Calculated properties

[PET-OMat-S+D3(BJ) (machine-learned potential)] Sr6Ru2ZnO12 (C2/m), pressurized to 9 GPa: volume = 13 A^3/atom